First-principles data

vdW-DF2 gives a neutral Va_Al center (14-fold site) in tetragonal Al3 Ni2 V1 (space group P4/mmm, tetragonal) (24-atom cell, from the pure elements) an E_f of 1.91 eV.
PET-OMat-S (machine-learned potential) gives a neutral Zn_i center in trigonal Cd2 S3 Se3 Zn4 (space group P3m1, trigonal) (48-atom cell, from the pure elements) an E_f of 1.79 eV.
PET-OMat-S (machine-learned potential) gives a neutral Ta_Fe center in cubic Fe4 In1 Ta1 (space group F-43m, cubic) (24-atom cell, from the pure elements) an E_f of 0.96 eV.
DFT-r2SCAN predicts that neutral antisite vanadium on the Pt sublattice (site 1 of 5) in tetragonal Pt14 Ta1 V1 (space group P4/mmm, tetragonal) (32-atom cell, from the pure elements) (remark: doubtful: the cells may be in different spin or electronic states, so their differences needn't come from the stated change) has an E_f of -1.82 eV.